Simulation summary

DD-PBE0 predicts that NaInRuH6 (P312) has a computed band-gap energy of 3.79 eV.

HSE06 gives Pt2MnSc (I4/mmm, no. 139) (on the lattice of TiMnPt2) a computed band-gap energy of 0.00 eV.

AM05 predicts that orthorhombic copper germanium selenide has a density of electronic states g(E) within roughly 0.2 eV on either side of the Fermi level of 0.148 states/eV per atom.

r2SCAN gives Fe2V (I4/mmm, no. 139) (remark: doubtful) a wavenumber of the lowest-lying optical phonon at the Brillouin zone centre (negative if imaginary) of 232.9 cm^-1.

BEEF-vdW gives ZrHfCo4Ge4 (Cmmm, no. 65) a heat of formation of -0.40 eV per atom.

PBEsol predicts that stannite-type ZnCu2GeTe4 (-0.75% uniaxial strain along [100]) has a wavenumber of the lowest-lying optical phonon at the Brillouin zone centre (negative if imaginary) of 51.08 cm^-1.

PBEsol predicts that silver metaborate (Cc, no. 9) has a m_e* of 0.91 m0.

BEEF-vdW gives ZrS2 (P63mc) (-1.5% biaxial strain in the (0001) plane) a wavenumber of the lowest-lying optical phonon at the Brillouin zone centre (negative if imaginary) of 14.38 cm^-1.